Calculated properties

awaruite (Ni3Fe), (311) slab, 5.3 Å film | DFT-r2SCAN | magnetization M: 1.36 μB per atom
Co5Pd [P-3m1], (10-10) surface, 8.8 Å film | optPBE-vdW | magnetization M: 1.49 μB per atom
CoCrAs2 [Pmn21], (100) slab, 5.2 Å film | HSEsol | magnetization M: 1.08 μB per atom
Rh4Co [C2/m], (100) slab, 11.4 Å film | EV93 | magnetization M: 0.52 μB per atom
IrRhCo2 [I-4m2], (100) slab, 7.2 Å film | rev-vdW-DF2 | magnetization M: 0.95 μB per atom
YMn3Ga4O12 [Im-3] | DFT-r2SCAN (remark: not the ground state) | magnetization M: 0.60 μB per atom
EuHg [Pm-3m], (110) slab, 10.7 Å film | DFT-HSE06 | magnetization M: 3.69 μB per atom
NaTl2CrCl6 [P-3m1], (11-20) slab, 10.3 Å film | DFT-r2SCAN | magnetization M: 0.30 μB per atom
FeIr5 [Cm], (010) surface, 4.1 Å film | DFT-PBEsol | magnetization M: 0.47 μB per atom
CoAlGe [P4/nmm] | SOGGA | magnetization M: 0.15 μB per atom
TlFeSe2 [C2/m], (100) slab, 5.1 Å film | DFT-HSE06 | magnetization M: 0.75 μB per atom
BaVSn2F8 [P-1] | vdW-DF2 | magnetization M: 0.25 μB per atom
Fe3AlSi2 [P4/mmm], (110) slab, 5.8 Å film | DFT-r2SCAN (remark: doubtful) | magnetization M: 0.70 μB per atom
Fe4Ni [R-3m], (0001) slab, 10.0 Å film | r2SCAN+rVV10 | magnetization M: 2.46 μB per atom
Cs2VF4 [I4/mmm], (001) surface, 21.9 Å film | vdW-DF-C09 (remark: not the ground state) | magnetization M: 0.43 μB per atom
VOBr2 [Immm], isolated sheet, 3 layers | LDA+U | magnetization M: 0.25 μB per atom
Mn2Co4Ga2C [I4/mmm], (101) slab, 4.2 Å film | DFT-PBEsol | magnetization M: 1.13 μB per atom
RhSe2O8 [C2/m] | vdW-DF | magnetization M: 0.09 μB per atom
MnFeCo3PtNi2 [P2/m] | DFT-HSE06 | magnetization M: 1.86 μB per atom
CrAl, (110) film, about 11 Å thick, with In for the outermost Al | WC (remark: doubtful) | magnetization M: 0.20 μB per atom
MgLa2FeSeS5 [P1] | DFT-PBEsol | magnetization M: 0.16 μB per atom
AgSnCrSe3 [Cmcm], (010) slab, 14.4 Å film | DFT-r2SCAN | magnetization M: 0.50 μB per atom
MnPt3 [P63/mmc], (0001) slab, 9.0 Å film | HSEsol | magnetization M: 1.32 μB per atom
Tl2MnBr4Cl2 [I4/mmm] | PBEsol+SOC | magnetization M: 0.33 μB per atom
RuRhCoAl [P3m1], (11-20) surface, 6.8 Å film | r2SCAN+rVV10 | magnetization M: 0.83 μB per atom
MnPd2Sn [Fm-3m], (110) slab, 4.5 Å film | DFT-PBEsol | magnetization M: 1.12 μB per atom
CrFeIr6 [Pmma] | DFT-PBEsol (remark: not the ground state) | magnetization M: 0.47 μB per atom
Fe3PdPt3Ni2 [Cm] | optB88-vdW | magnetization M: 1.28 μB per atom
Li2RuSnO6 [Pnn2], (100) slab, 9.8 Å film | DFT-HSE06 | magnetization M: 0.20 μB per atom
CoSbO4 [C2/c] | DFT (LDA) | magnetization M: 0.33 μB per atom
CdNiF4, slab model of the (010) surface, about 10 Å thick ({110} on the underlying tetragonal axes) | HSEsol | magnetization M: 0.33 μB per atom
Y2AlFeI2 [Cm] | rev-vdW-DF2 | magnetization M: 0.09 μB per atom